According to r²SCAN, an As-on-Ga antisite defect adjacent to Zn replacing Ga (As_Ga–Zn_Ga) in zinc-blende GaAs (charge -1) (remark: such values missed their lab check, which had only other elements; one k-point can split like atoms by about 0.3 eV) has an initial-state Ga 2p binding-energy shift from the perfect crystal (mean over 2 atoms 3.5 Å from the defect's centre) of -0.33 eV, an initial-state Ga 2p binding-energy shift from the perfect crystal (mean over 2 atoms 5.2 Å from the defect's centre) of -0.13 eV, an initial-state Ga 2p binding-energy shift from the perfect crystal (mean over 2 atoms 5.3 Å from the defect's centre) of -0.27 eV and an initial-state Ga 2p binding-energy shift from the perfect crystal (one atom 6.0 Å from the defect's centre) of -0.13 eV. According to r²SCAN, Ag replacing Ga (Ag_Ga) in wurtzite GaN (space group P63mc) (charge -2) (remark: such values missed their lab check, which had only other elements) has an initial-state Ga 2p binding-energy shift from the perfect crystal (mean over 3 atoms 3.1 Å from the defect's centre) of -0.90 eV and an initial-state Ga 2p binding-energy shift from the perfect crystal (mean over 8 atoms 3.2 Å from the defect's centre) of -0.94 eV.